First-principles data

r2SCAN+rVV10 run on phosphosilicate glass (PSG) with P:Si = 1:8 (Si32P4O74 model), reaction Si-O + H2 → Si-H + H-O of one molecule with one Si-O bond, at one 1.62 Å bond picked as typical, with the attacked Si bonded to 4 O, and the leaving O to 2 Si at an angle of 137° to the bond, with the molecule beside it, before it reacts (remark: the glass is a bond-switching model) finished: Si–O distance (attacked atom to leaving atom) = 1.63 Å, distance between the attacked Si and the attacking H of the molecule = 4.12 Å, d(H_attacking–H_transferred) = 0.75 Å, O(leaving)–H(transferred) distance = 4.35 Å
r2SCAN+rVV10 run on bare TiN(100) slab, H2 adsorbed, 1.16 nm² cell finished: minimum interatomic distance between H of the adsorbed molecule and Ti of the substrate surface = 2.24 Å, Bader charge of the adsorbate = -0.02 e
LAK on r2SCAN geometries run on amorphous InGaZnO4 quenched at 270 K/ps, O atom (bonded to 1 In, 1 Ga and 1 Zn; 2.85 Å from the defect) at an O vacancy holding one H (charge +1; as H on metal; the missing O was bonded to 2 In and 2 Zn; nearest metals Zn at 1.7 Å, Zn at 2.0 Å, In at 2.1 Å, In at 3.0 Å and In at 3.5 Å) (remark: such values missed their lab check; a learned potential made the glass) finished: ¹⁷O quadrupolar coupling constant C_Q = 4.59 MHz
TASK on r2SCAN geometries run on BeSe [F-43m], inclusion of four hexagonally stacked layers on (111), both faces together, repeated every 57 Å (remark: not checked against measurements; a shift away from the gap comes only from the repetition) finished: calculated band-gap shrinkage = -0.003 eV, ΔEv relative to the perfect crystal = 0.034 eV, CBM shift relative to the perfect crystal = 0.037 eV
HSE06 ΔSCF on r2SCAN+rVV10 geometries run on dried amorphous SiO2 substrate with exposed, strained silicon sites and 1.4 × 10¹⁴ free OH groups per cm², surface O atom (bonded to Si, and to Hf of the adsorbate; 0.8 Å below the adsorbate-free surface's top heavy atom) beside reacted HfCl4 (split into Cl3Hf (on O) and Cl (on Si)), coverage 0.69 per nm² (remark: its lab check passed, but had no case like this; one small patch, and a learned potential made the glass; the surface is metastable, as it has a lower form; other products may be lower) finished: EB(O 1s) (adsorbate-free surface E_vac = 0, calibrated to one experimental line) = 537.51 eV, O 1s binding energy shift relative to the substrate peak = -0.65 eV
optB86b-vdW on r2SCAN geometries run on TiAl3 [I4/mmm], Mg migration by the vacancy mechanism, on Al's site, paired with a vacancy of Al (remark: not checked against measurements; an upper bound; activation energies built on it missed their lab check) finished: barrier to migration parallel to the (001) plane = 1.17 eV, upper bound on the 3D migration barrier = 1.64 eV, highest saddle-point energy for solute jumps, relative to the most stable solute–vacancy pair = 0.92 eV
r2SCAN+rVV10 run on atomic F adsorbed on fluorinated monoclinic HfO2(-111), with 18.3 F per nm², coverage 0.76 per nm² (remark: the surface is metastable, as it has a lower form; a bond of the surface opens) finished: shortest bond length between an F atom of the adsorbate and an Hf atom of the surface = 2.06 Å
PBEsol run on rock-salt MgO, (001) film at -2% biaxial strain, space group I4/mmm, pseudocubic axes a ≤ b, single domain at 0 K and fixed strain (remark: not checked against measurements; r2SCAN+rVV10 misses the rise in permittivity seen in real (Be,Mg)O films) finished: average total (electronic + ionic) dielectric constant = 9.73, out-of-plane static dielectric constant = 12.7, static k-value in the a direction = 8.24, total (electronic + ionic) dielectric constant along b = 8.24, c-axis static dielectric constant = 12.7
B2GP-PLYP-D3(BJ)//ωB97X-D3(BJ) run on gaseous CF3OCHF2, name: difluoromethyl trifluoromethyl ether (remark: the ion is at best metastable) finished: IP_ad = 12.75 eV
r2SCAN+rVV10 run on rock salt GaN with Zn on 8.33% of the cation sites and Nb on 4.17% of the cation sites, stress-free, one quasi-random Ga42Zn4Nb2N48 cell finished: effective coordination number (ECN) of Ga = 5.9, average bond distance of Ga to its bonded neighbors = 2.106 Å, effective coordination number (ECN) of Nb = 5.6, average bond distance of Nb to its bonded neighbors = 2.087 Å, effective coordination number (ECN) of Zn = 5.9, average bond distance of Zn to its bonded neighbors = 2.189 Å
RPBE on rescaled r2SCAN geometries run on Mo [Im-3m], C-C pair (interstitial C), 108-site supercell, 2.86 Å apart, sharing 2 host neighbours, each C beside 6 Mo (remark: not checked against measurements; the interaction reaches far, so further shells and periodic images may matter) finished: binding energy of the complex (positive if association is favoured) = 0.326 eV
PBE0-D3(BJ)/SMD//B3LYP-D4 run on cleavage of the Ge–Si bond by HF in water for the GeH(OH)2-SiH3 cluster model of SiGe, 3 further explicit waters, etchant at 1 mol/L, an alternative to the lowest path found, associative path (remark: this method missed its lab check; ωB97M-V's barriers for Ge and SiGe are far above those from measured etch rates) finished: activation free energy at 25 °C (largest rise from the reactants or any earlier minimum) = 157.4 kJ mol⁻¹
optB88-vdW//rev-vdW-DF2 run on decomposition of surface-bound CH2CH2OH to surface-bound CH2CHOH and hydrogen adatom on Rh(111) (remark: the same calculation in rev-vdW-DF2 missed its lab check) finished: intrinsic activation energy of the surface step, from the adsorbed reactant = 0.65 eV
PBEsol + Boltzmann transport with a constant relaxation time run on YAl2Si2 [P-3m1], r2SCAN structure (remark: the same calculation in r2SCAN missed its lab check on Hall coefficients for a constant mean free path; so anisotropic that a polycrystal's value can lie far from the mean) finished: initial slope dρ_H/dB of the ordinary Hall resistivity for B ∥ a at 295 K (negative if electron-like) = -1.81 ×10⁻¹⁰ m³/C, low-field ordinary RH (295 K, H ∥ c) = -1.90 ×10⁻¹⁰ m³/C, direction-averaged initial slope dρ_H/dB of the ordinary Hall resistivity at 295 K (negative if electron-like) = -1.84 ×10⁻¹⁰ m³/C
HSE06+rVV10 on r2SCAN+rVV10 geometries run on one Pt atom on free-standing monolayer GaSe with one Se vacancy in the upper face (remark: not checked against measurements; the path crosses beside the opening) finished: out-of-plane migration barrier through the layer, starting at the deepest site = 3.81 eV
B3LYP-D4/C-PCM run on the second intermediate in the aqueous cleavage of the Si-N bond of Si(NH2)3-NHSiH3 (a cluster model of silicon nitride) by NH2OH (by its O), 3 further explicit waters, etchant at 1 mol/L, associative path; at this point: adduct finished: silicon–nitrogen separation along the bond to the leaving group = 1.852 Å, internuclear separation R(Si–O) of the new bond = 1.757 Å, ∠(new bond, bond to LG) = 91 deg